Within r²SCAN, ordered Mg0.5Hg0.5BeTe2 in No. 156 is found to have a density ρ of 5.521 g/cm³, an average nearest-neighbour interatomic distance of 2.576 Å, a lattice parameter along the a axis of 4.256 Å, a c of 14.45 Å and a mean bond length between the Mg site and its 4 nearest neighbours of 2.733 Å.
PtSnSeS2 in No. 12 (-1.5% biaxial strain in the (010) plane) was studied in r²SCAN+rVV10, where its maximum distance from S to its first-shell neighbors equals 2.434 Å and its strain component in the direction normal to (010) equals 0.384 %.